First-principles data

## MgB2ZrO6 [R-3, no. 148], -1.5% biaxial strain in the (0001) plane
GLLB-SC results
electron effective mass m*: 2.26 m₀

## Hf2ZrSiO8 [I-4m2], on the lattice of Hf2TiSiO8
PBE results
electron effective mass m*: 0.65 m₀